| Compound | System | Method | Remark | Result |
|---|---|---|---|---|
| F-terminated m-HfO₂(1̄11) (18.3 F nm⁻²) | surface Hf atom (bonded to 5 F and 3 O; 2.1 Å below the adsorbate-free surface's top heavy atom) beside reacted HfI4 (split into HfI3 (on F) and I (on Hf)), adsorption density 0.76 nm⁻² | HSE06 ΔSCF on r2SCAN+rVV10 geometries | its lab check passed, but had no case like this; the surface is metastable, as it has a lower form; other products may be lower; less sure for a transition metal in a compound | XPS chemical shift of Hf 4f7/2 from the substrate component 0.45 eV |
| α-cristobalite SiO2(101) with 4.9 single silanols per nm² | Hf atom (in Cl2H3HfN2; bonded to 2 N and 2 Cl, and to 2 O of the surface) of the adsorbed product of the step O-HfCl3* + N2H4 → O-HfCl2(NHNH2)* + HCl (earlier: HfCl4 binds at O-H and loses Cl as HCl), coverage 0.61 per nm² | HSE06 ΔSCF on r2SCAN+rVV10 geometries | not checked against measurements; the product may have lower forms; less sure for a transition metal in a compound | Hf 4f7/2 binding energy shift relative to Hf bonded to 4 Cl in gas-phase HfCl₄ -1.63 eV |